Computed values

CsCu$_{3}$Lu$_{2}$Se$_{5}$ (Cmcm), element: Cu by r²SCAN+rVV10 → principal EFG component V$_{zz}$ at Cu -6.11 10²¹ V/m², EFG asymmetry parameter η at Cu 0.36, ⁶³Cu nuclear quadrupole coupling constant (NQCC) 32.5 MHz, nuclear quadrupole resonance (NQR) frequency of copper-63 16.61 MHz